| formula | system | functional | remark | initial-state Zn 2p binding-energy shift caused by the defect (one atom 3.4 Å from the defect's centre) [eV] | initial-state In 3d binding-energy shift caused by the defect (one atom 3.5 Å from the defect's centre) [eV] | initial-state O 1s binding-energy shift caused by the defect (one atom 3.5 Å from the defect's centre) [eV] |
|---|---|---|---|---|---|---|
| amorphous In₃GaZn₂O₈ with an amorphous Al₂O₃ overlayer | interstitial H (charge +1; 6.8 Å into the amorphous In3GaZn2O8 from the interface; nearest its centre are H at 0.0 Å, O at 1.0 Å and O at 1.7 Å) in a stack | PBEsol on HSE06 geometries | atoms' shifts narrowly missed their lab check; one small model of the interface | 0.30 | 0.18 | 0.21 |